NaZr6AlBi in P4/nmm | r2SCAN meta-GGA | net spin moment: 0.00 μ_B/atom
Ti3S4 in P6_3/m, #176 | r2SCAN meta-GGA | net spin moment: 0.00 μ_B/atom
Ta3BeB5 in P-62m, #189 | r2SCAN meta-GGA | net spin moment: 0.00 μ_B/atom
La5YSc4Al5SiO23N in C2, #5 | HSE06 hybrid DFT | net spin moment: 0.00 μ_B/atom
NbPd3Te in Pmmm, #47 | r2SCAN meta-GGA | net spin moment: 0.00 μ_B/atom
Pt2Bi in P6_3/mmc, #194 | r²SCAN+rVV10 | net spin moment: 0.00 μ_B/atom
PdBi in P6_3/mmc, #194 | r²SCAN+rVV10 | net spin moment: 0.00 μ_B/atom
Cd4Be3Si3O12Te in P-43n | r2SCAN meta-GGA | net spin moment: 0.00 μ_B/atom
PbMgMo3O12 in P2_1/c, #14 | r2SCAN meta-GGA | net spin moment: 0.00 μ_B/atom
Zn3TeS2 in I-4m2, #119 | HSE06 hybrid DFT | net spin moment: 0.00 μ_B/atom
CsYAu4 in P6/mmm, #191 | r2SCAN meta-GGA | net spin moment: 0.00 μ_B/atom
Cu2TiMo3Se8 in R-3m | r²SCAN+rVV10 | net spin moment: 0.00 μ_B/atom
NiCu8Ge3 in P6_3, #173 | r2SCAN meta-GGA | net spin moment: 0.00 μ_B/atom
Hg5Cd5Te2Se2S6 in I-4 | r²SCAN+rVV10 | net spin moment: 0.00 μ_B/atom
NdPbGe in Cmcm, #63 | r2SCAN meta-GGA (remark: 4f moments left out) | net spin moment: 0.00 μ_B/atom
pyrochlore gadolinium hafnate | r2SCAN meta-GGA | net spin moment: 0.00 μ_B/atom
Pt2AlSi in Pmn2_1, #31 | r2SCAN meta-GGA | net spin moment: 0.00 μ_B/atom
NaCuZnSiS4 in I-4, #82 | r2SCAN meta-GGA | net spin moment: 0.00 μ_B/atom
GaAl2C in P6_3/mmc, #194 | r2SCAN meta-GGA | net spin moment: 0.00 μ_B/atom
Mg2SnSiP4 in I-4 | r2SCAN meta-GGA | net spin moment: 0.00 μ_B/atom
MnRhTe4 in P2_1/c, #14 | r2SCAN meta-GGA (remark: the magnetic order is undecided) | net spin moment: 0.00 μ_B/atom
MgInGaTe4 in I-4, #82 | r²SCAN+rVV10 | net spin moment: 0.00 μ_B/atom
Co2NiGe3 in P2_12_12_1, #19 | r2SCAN meta-GGA (remark: the magnetic order is undecided) | net spin moment: 0.00 μ_B/atom
lithium manganese dioxide in P2_1/c, #14 | r²SCAN+U | net spin moment: 0.00 μ_B/atom